DFT results

## cyclo[CCH$_2$CHCHCHCHCH$_2$CH] on Al-terminated θ-CuAl$_2$(001)
optB88-vdW//rev-vdW-DF2 results
remark: the same calculation in rev-vdW-DF2 missed its lab check
formation energy (against CH4(g) and H2(g)): 8.09 eV

## CH$_2$OH adsorbed at the Ni-terminated (100) face of δ-Ni$_2$Si, with axes b < a < c
optB88-vdW//rev-vdW-DF2 results
remark: the same calculation in rev-vdW-DF2 missed its lab check
formation energy (against CH4(g), H2O(g) and H2(g)): 1.05 eV

## CH2CC adsorbed on Ni/Si-terminated NiSi(111)
rev-vdW-DF2 results
remark: this method missed its lab check
formation energy (against CH4(g) and H2(g)): 3.76 eV

## fluorine interstitial (F_i) in amorphous InGaZnO$_4$, fluoride site at q = -1, bond lengths F–Ga 1.91 Å and F–Zn 2.09 Å, E$_F$ at the CBM, referenced to ½F$_2$
r2SCAN results
remark: a learned potential made the glass; not checked against measurements; one site in one model
formation energy (charge -1): -3.25 eV

## BCl$_2$(ads) on Cu(111)
optB88-vdW//rev-vdW-DF2 results
remark: the same calculation in rev-vdW-DF2 missed its lab check
formation energy (against HCl(g), BH3(g) and H2(g)): -1.97 eV

## O-site N in amorphous In-Ga mixed oxide ([In]:[Ga] = 1:2), where the host O had bonds of 1.84 Å to Ga and 2.11 and 2.19 Å to In, Fermi level at the bottom of the conduction band, with respect to 1/2 N$_2$ and 1/2 O$_2$
HSE06 (relaxed in HSE06) results
remark: a learned potential made the glass; not checked against measurements, and a related check on crystals missed; one site in one model; includes a lasting rearrangement of the glass
formation energy (charge +1): 5.32 eV

## interstitial oxygen in amorphous indium gallium zinc oxide (In:Ga:Zn = 1:2:1), at a site where it rests at charge 0 as a peroxide ion, with O bonded to In at 2.14 Å, In at 2.20 Å, and O bonded to Zn at 2.01 Å, Zn at 2.21 Å, In at 2.25 Å, Fermi level at the conduction band minimum, against ½O2
r2SCAN results
remark: a learned potential made the glass; not checked against measurements, and a related check on crystals missed; a single hole may be bound too weakly; one site in one model
formation energy (charge -1): 0.17 eV

## two H trapped at one O vacancy in amorphous In–Zn–O with an In:Zn cation ratio of 1:2, site mean, E$_F$ set to the CBM, μ values = ½E(O$_2$) and ½E(H$_2$)
DD-PBE0 results
remark: a learned potential made the glass; not checked against measurements
formation energy (charge +2): 2.50 eV
formation energy (charge 0): 3.42 eV